First-principles data

CsCl-type FeSi, tantalum-on-iron substitution, 1 of 16 replaced; HSE06 hybrid DFT; mean density of states in a window of roughly ±0.4 eV centred on EF 0.174 states/eV per atom
SrS2O6, chlorine-on-sulfur substitution in a sheet, dopant: Cl, 25%; HLE16 (remark: doubtful); electron affinity 7.12 eV
FeAlGe (#129), (001) slab, 5.5 Å thick; HSE06 hybrid DFT; computed E_gap 0.00 eV
MoCu3Te4 (P-43m), neutral Te vacancy, 32-atom cell, from the pure elements; r2SCAN+SOC (remark: doubtful: it includes the strain energy of another functional's geometry); formation energy E_f 2.98 eV
TaNb2AlB8 (#191); v2-sregTM; mean density of states in a window of roughly ±0.4 eV centred on EF 0.250 states/eV per atom
AuSnAs (#5), (100) slab, 13.3 Å thick; PBEsol+D3(BJ)+SOC (remark: doubtful: it includes the strain energy of another functional's geometry); surface energy σ 0.72 J/m²
YPt2B2C (#139), neutral native carbon interstitial, 30-atom cell, μi = μi(pure element); DFT (PBEsol); formation energy E_f 3.05 eV
Ta2AlC (R3m), neutral H interstitial, 28-atom cell, from the pure elements; r2SCAN+SOC (remark: doubtful: it includes the strain energy of another functional's geometry); formation energy E_f 0.18 eV
TiNi2Al5 (#10); DFT (PBEsol); mean density of states in a window of roughly ±0.4 eV centred on EF 0.609 states/eV per atom
Pt5Se6Te4 (#2), neutral antisite platinum on the tellurium sublattice (site 1 of 2), supercell of 30 atoms; optB88-vdW; mean density of states in a window of roughly ±0.4 eV centred on EF 0.274 states/eV per atom
Co2Cu5Al (#166); DFT (PBEsol); bulk modulus B 168 GPa
CaPt3P (#107), neutral native phosphorus interstitial, 25-atom cell, μi = μi(pure element); HSE06 hybrid DFT (remark: doubtful: it includes the strain energy of another functional's geometry); formation energy E_f 1.74 eV
RbNaPb2As2 (P3m1), (11-20) surface, 6.4 Å film; DFT (PBEsol); surface energy σ 0.36 J/m²
MgCuP (F-43m), neutral P vacancy, 24-atom cell, from the pure elements; DFT (PBEsol) (remark: doubtful); formation energy E_f 1.56 eV
YAsS4 (#2), 2D slab, 2-layer stack; HSE12; computed direct band gap 3.049 eV
InGa7Te2Se6 (#156), neutral native indium interstitial, 48-atom cell, μi = μi(pure element); MACE-MPA-0+D3(BJ) (machine-learned potential); formation energy E_f 0.88 eV